Calculated properties

NiCoGeSi (001) in P2₁, 13.8 Å film by PBE → avg. NN distance r_NN 2.343 Å, film thickness t from the outermost nuclear positions 12.70 Å, minimum nearest-neighbour distance 2.253 Å
molybdenum mononitride (101̄0) in P6₃/mmc, 12.4 Å film by PBE → avg. NN distance r_NN 2.134 Å, film thickness t from the outermost nuclear positions 11.32 Å, minimum nearest-neighbour distance 2.100 Å
TaSiAs (100) in P4/nmm, 5.2 Å film by r2SCAN → avg. NN distance r_NN 2.585 Å, film thickness t from the outermost nuclear positions 3.490 Å, minimum nearest-neighbour distance 2.475 Å
Hf2ZrSe3S2Te, sheet by PBE → avg. NN distance r_NN 2.626 Å, thickness t measured between outermost atomic centres 3.537 Å, unit-cell edge length a 3.777 Å, b lattice parameter 19.55 Å, average bond length from S to its 3 closest atoms 2.548 Å, average bond length from Se to its 3 closest atoms 2.695 Å
In₂CS (112̄0) in R3m, 5.7 Å film by PBEsol → avg. NN distance r_NN 2.232 Å, film thickness t from the outermost nuclear positions 4.118 Å, minimum nearest-neighbour distance 2.104 Å
cadmium mercury telluride (CdHg₂Te₃) in Imm2, (010) surface, 20.7 Å film by PBEsol → avg. NN distance r_NN 2.793 Å, film thickness t from the outermost nuclear positions 18.84 Å, minimum nearest-neighbour distance 2.762 Å
Zr2IrAuSn2 in R3m, (11-20) surface, 9.0 Å film by PBEsol → avg. NN distance r_NN 2.671 Å, film thickness t from the outermost nuclear positions 7.209 Å, minimum nearest-neighbour distance 2.552 Å
NbHfNO₃ (100) in P2₁, 9.9 Å film by r2SCAN → avg. NN distance r_NN 1.975 Å, film thickness t from the outermost nuclear positions 9.226 Å, minimum nearest-neighbour distance 1.845 Å